{"compound": "bare TiN(100)", "system": "reaction Rh(acac)3 → Rh(acac)2* + acac* (Rh(acac)3 = tris(acetylacetonato)rhodium), 1.78 nm² cell", "method": "rev-vdW-DF2//r²SCAN+rVV10", "remark": "r2SCAN+rVV10 missed its lab check on barriers; a higher saddle may lie on the way; crowded by its periodic images; the adsorbed molecule has a nearly broken bond", "energy barrier with respect to the adsorbed state [eV]": 0.57}